DFT results

| Formula | Space group | Case | Theory | Remark | Mean distance to the nearest neighbour [Å] | Distance between the film's outermost nuclei [Å] | Shortest distance between two atoms [Å] |
|---|---|---|---|---|---|---|---|
| CdSn₂Te₃ | No. 139 | (100) face, 8.8-Å-thick slab | DFT (r2SCAN) | - | 2.918 | 7.914 | 2.826 |
| ordered Cd₀.₂Hg₀.₈S₀.₄Se₀.₆ | No. 119 | (100) face, 6.4-Å-thick slab | DFT (r2SCAN) | - | 2.572 | 4.745 | 2.489 |
| CoGa₂ | No. 63 | (001) face, 6.9-Å-thick slab | DFT (r2SCAN) | - | 2.361 | 5.164 | 2.311 |
| Ge₂C | No. 141 | (110) face, 14.7-Å-thick slab | DFT (r2SCAN) | - | 1.979 | 13.42 | 1.825 |
| Sc₆As₂S | No. 12 | (010) face, 3.7-Å-thick slab | DFT (r2SCAN) | - | 2.610 | 2.480 | 2.533 |
| Pt₃Au₂Cu₄ | No. 12 | (100) face, 16.0-Å-thick slab | DFT (r2SCAN) | - | 2.616 | 14.65 | 2.576 |
| Zr₄SiC₂P | No. 187 | (112̄0) face, 8.4-Å-thick slab | DFT (r2SCAN) | - | 2.289 | 7.482 | 2.141 |
| cotunnite-type manganese(II) fluoride | No. 62 | (001) face, 10.3-Å-thick slab | hybrid DFT (HSE06) | not the ground state | 2.061 | 10.47 | 2.059 |
| ordered Sn₀.₂₅Ge₀.₇₅S₀.₅Se₀.₅ | No. 160 | (112̄0) face, 7.8-Å-thick slab | DFT (PBEsol) | - | 2.505 | 6.137 | 2.419 |
| ordered Hg₀.₄Zn₀.₆Te | No. 160 | (112̄0) face, 8.8-Å-thick slab | hybrid DFT (HSE06) | - | 2.654 | 7.525 | 2.601 |
| ordered AgCl₀.₅Br₀.₅ | No. 42 | (110) face, 8.1-Å-thick slab | hybrid DFT (HSE06) | - | 2.508 | 7.026 | 2.412 |
| Ba2HfSe4 | I4/mmm | (100) surface, 12.8 Å film | hybrid DFT (HSE06) | - | 2.778 | 10.97 | 2.488 |